According to PBEsol on HSE06 geometries, a Ga vacancy with added 3 H (charge +3; spin moment 1 μB; 2.4 Å into the amorphous InGa3Zn2O8 from the interface; nearest its centre are In at 1.2 Å, O at 1.4 Å and H at 2.0 Å) in a stack of bilayer of a-HfO2 on top of a-InGa3Zn2O8 (remark: atoms' shifts narrowly missed their lab check; one small model of the interface; includes a wider rearrangement of the stack; an unsure alignment; atoms move off their sites) has an initial-state In 3d binding energy shift due to the defect, for a single atom 1.2 Å from the defect centre of 0.64 eV, an initial-state O 1s binding energy shift due to the defect, for a single atom 1.4 Å from the defect centre of 0.70 eV, an initial-state O 1s binding energy shift due to the defect, for a single atom 2.1 Å from the defect centre of 0.70 eV, an initial-state contribution to the defect-induced O 1s binding-energy shift ΔE_B of an individual atom 2.6 Å from the defect center (algebraically lower of 2 distinct shifts at that distance) of -0.31 eV, a defect-induced chemical shift of the oxygen 1s binding energy (initial state, one atom, higher-valued of 2 environments at 2.6 Å from the defect centre) of 1.78 eV and an initial-state O 1s binding energy shift due to the defect, for a single atom 2.9 Å from the defect centre of 3.19 eV.
At the PBEsol on HSE06 geometries level, a Ga vacancy (charge +1; 8.4 Å into the In0.5Ga0.5As from the interface; nearest its centre are As at 0.1 Å, As at 2.4 Å and As at 2.4 Å) in a stack of Al2O3 on arsenic-terminated (001) In0.5Ga0.5As (remark: atoms' shifts narrowly missed their lab check; one small model of the interface; the alloy is an ordered stand-in; atoms move off their sites) shows a change in In 3d binding energy on introducing the defect (initial-state model, 2-atom average for the lower-valued of 2 kinds of site 4.1 Å from the defect centre) of 0.15 eV, a defect-induced initial-state In 3d binding-energy shift averaged over 2 atoms 4.1 Å from the defect center (higher-valued of 2 site types at that distance) of 0.23 eV, an initial-state In 3d binding energy shift due to the defect, for a single atom 4.2 Å from the defect centre of 0.16 eV, an initial-state Ga 2p binding energy shift due to the defect, for a single atom 4.3 Å from the defect centre of 0.16 eV, an initial-state In 3d binding energy shift due to the defect, for a single atom 4.3 Å from the defect centre of 0.15 eV and a mean defect-induced chemical shift of the arsenic 3d binding energy (initial state, 2 atoms at 4.6 Å from the defect centre) of 0.26 eV.
At the PBEsol on HSE06 geometries level, C on O's site with added H (charge +5; 5.2 Å into the amorphous InGaZnO4 from the interface; nearest its centre are C at 1.3 Å, H at 1.3 Å and O at 1.5 Å) in a stack of bilayer of a-SiO2 on top of a-InGaZnO4 (remark: atoms' shifts narrowly missed their lab check; one small model of the interface; includes a wider rearrangement of the stack; an unsure alignment; atoms move off their sites) shows an initial-state In 3d binding energy shift due to the defect, for a single atom 2.8 Å from the defect centre of 0.77 eV, an initial-state Zn 2p binding energy shift due to the defect, for a single atom 2.9 Å from the defect centre of 0.54 eV, an initial-state O 1s binding energy shift due to the defect, for a single atom 3.1 Å from the defect centre of 0.64 eV, an initial-state Ga 2p binding energy shift due to the defect, for a single atom 3.3 Å from the defect centre of 0.28 eV, an initial-state Ga 2p binding energy shift due to the defect, for a single atom 3.6 Å from the defect centre of -0.17 eV and an initial-state O 1s binding energy shift due to the defect, for a single atom 3.8 Å from the defect centre of 0.44 eV.